Calculated properties

At the r2SCAN level, Sc₄V₂Al₃C₃ (space group C2/c) shows a V–C nearest-neighbor distance of 1.99 Å, a Sc–C nearest-neighbor distance of 2.26 Å and a dNN(Al–Al) of 2.66 Å.

At the r2SCAN+rVV10 level, AuGa₅Te₈ (space group P4̄2m) shows a Ga–Te nearest-neighbor distance of 2.61 Å and an Au–Te nearest-neighbor distance of 2.71 Å.

At the r2SCAN level, La₂Au₂As₃ (space group C2/m) shows a dNN(As–As) of 2.46 Å, an Au–As nearest-neighbor distance of 2.57 Å and a La–As nearest-neighbor distance of 3.04 Å.

At the r2SCAN level, Cr₂Pd₉Te (space group P4/mmm) shows a Cr–Pd nearest-neighbor distance of 2.73 Å, a dNN(Pd–Pd) of 2.75 Å and a Pd–Te nearest-neighbor distance of 2.79 Å.

According to r2SCAN, Ag4Au3 (space group C2/m) has a dNN(Ag–Ag) of 2.72 Å, an Ag–Au nearest-neighbor distance of 2.77 Å and a dNN(Au–Au) of 2.79 Å.

At the r2SCAN+U level, MnP₂O₈ (space group C2/c) shows a dNN(O–O) of 1.47 Å, a P–O nearest-neighbor distance of 1.51 Å and a Mn–O nearest-neighbor distance of 1.87 Å.

According to r2SCAN, KH₂PO₃S (space group Cm) has a H–O nearest-neighbor distance of 1.02 Å, a P–O nearest-neighbor distance of 1.53 Å, a P–S nearest-neighbor distance of 1.97 Å and a K–O nearest-neighbor distance of 2.81 Å.

At the r2SCAN level, Ta₂Ir₂Au (space group P4/mbm) shows a Ta–Ir nearest-neighbor distance of 2.64 Å and a dNN(Au–Au) of 2.92 Å.

According to r2SCAN, Y2PuN3 (space group C2/m) has a Pu–N nearest-neighbor distance of 2.44 Å and an Y–N nearest-neighbor distance of 2.44 Å.

At the r2SCAN+rVV10 level, Tl₄SnSe₃ (space group I4/mcm) shows a Tl–Se nearest-neighbor distance of 2.96 Å and a Sn–Se nearest-neighbor distance of 3.13 Å.

According to r2SCAN, La₄Zn₂GaAl (space group R3̄m) has a La–Zn nearest-neighbor distance of 3.22 Å, a La–Ga nearest-neighbor distance of 3.23 Å and a La–Al nearest-neighbor distance of 3.29 Å.

At the r2SCAN level, BaAu₄Sn₄ (space group C2/m) shows an Au–Sn nearest-neighbor distance of 2.71 Å and a Ba–Au nearest-neighbor distance of 3.52 Å.

At the r2SCAN+U level, TlAgCu2F8 (space group I422) shows a Cu–F nearest-neighbor distance of 1.90 Å, a Tl–F nearest-neighbor distance of 2.27 Å and an Ag–F nearest-neighbor distance of 2.48 Å.

According to r2SCAN, FeIr₂ (space group Cm) has a Fe–Ir nearest-neighbor distance of 2.59 Å and a dNN(Ir–Ir) of 2.65 Å.

At the r2SCAN level, Re5Co2P12 (space group Pnnm) shows a Co–P nearest-neighbor distance of 2.14 Å, a dNN(P–P) of 2.25 Å and a Re–P nearest-neighbor distance of 2.33 Å.

At the r2SCAN+rVV10 level, BaAu₂GeSeS₃ (space group P1) shows a Ge–S nearest-neighbor distance of 2.24 Å, an Au–S nearest-neighbor distance of 2.32 Å, a Ge–Se nearest-neighbor distance of 2.37 Å and a Ba–S nearest-neighbor distance of 3.25 Å.